Calculated properties

Formula  System  Functional  Remark  Initial-state Zn 1s binding-energy shift (relative to its element's mean in the defect-free film) [eV]  Initial-state Zn 1s binding-energy shift (relative to the same atom without the defect) [eV]
amorphous ternary oxide containing gallium and zinc in a mole ratio of 1 to 2  Zn atom (bonded to 4 O; 3.67 Å from the defect) at an O vacancy holding one H (charge -1; as H on metal; the missing O was bonded to 4 Zn; nearest metals Zn at 1.6 Å, Zn at 1.8 Å, Zn at 1.9 Å, Zn at 2.1 Å and Zn at 2.9 Å)  r2SCAN  not checked against measurements; a learned potential made the glass; it may ionize in a larger cell; metals trap two of the electrons, and in HSE06 such forms are almost never as stable as charge +1; without the cell's charged background, about 0.2 eV higher per unit of positive charge; with the core hole its sign may differ  -0.11  -0.28